First-principles data

Formula & Method & Remark & Result \\
\hline
(SiO2)0.802(K2O)0.168(Li2O)0.03 glass & r²SCAN with HSE06's shift & a learned potential made the glass & calculated optical gap E_opt from Tauc extrapolation 6.15 eV; refractive index (633 nm) 1.486 \\
(SiO2)0.71(K2O)0.194(B2O3)0.097 glass & r²SCAN with HSE06's shift & a learned potential made the glass & calculated optical gap E_opt from Tauc extrapolation 6.37 eV; refractive index (633 nm) 1.495 \\
(La2O3)0.397(Ta2O5)0.19(HfO2)0.333(PbO)0.079 glass & r²SCAN with HSE06's shift & a learned potential made the glass & calculated optical gap E_opt from Tauc extrapolation 4.79 eV; refractive index (633 nm) 2.090 \\
(ZnO)0.5(GeO2)0.22(WO3)0.17(SiO2)0.11 glass & r²SCAN with HSE06's shift & a learned potential made the glass & calculated optical gap E_opt from Tauc extrapolation 4.14 eV; refractive index (633 nm) 1.890 \\
amorphous Ta62La38 oxide & r²SCAN with HSE06's shift & a learned potential made the glass & calculated optical gap E_opt from Tauc extrapolation 4.96 eV; refractive index (633 nm) 2.082 \\
(SiO2)0.684(B2O3)0.316 glass & r²SCAN with HSE06's shift & a learned potential made the glass & calculated optical gap E_opt from Tauc extrapolation 8.29 eV; refractive index (633 nm) 1.464 \\
Hf0.54Si0.39Al0.07O0.79N0.79 glass & r²SCAN with HSE06's shift & a learned potential made the glass & calculated optical gap E_opt from Tauc extrapolation 3.78 eV; refractive index (633 nm) 2.185 \\
(SiO2)0.809(B2O3)0.124(MgO)0.067 glass & r²SCAN with HSE06's shift & a learned potential made the glass & calculated optical gap E_opt from Tauc extrapolation 7.87 eV; refractive index (633 nm) 1.472 \\
amorphous Sb60P10S21Te9 & r²SCAN with HSE06's shift & a learned potential made the glass; this method failed a lab check: Tauc gap, between like materials & calculated optical gap E_opt from Tauc extrapolation 0.375 eV \\
amorphous Si93Y7 oxynitride with 69% N & r²SCAN with HSE06's shift & a learned potential made the glass & calculated optical gap E_opt from Tauc extrapolation 4.77 eV; refractive index (633 nm) 1.898 \\
SiO0.69N0.88 glass & r²SCAN with HSE06's shift & a learned potential made the glass & calculated optical gap E_opt from Tauc extrapolation 4.83 eV; refractive index (633 nm) 1.821 \\
SiO2–P2O5 glass (91.3 mol% SiO2, 8.7 mol% P2O5) & r²SCAN with HSE06's shift & a learned potential made the glass & calculated optical gap E_opt from Tauc extrapolation 7.85 eV; refractive index (633 nm) 1.478 \\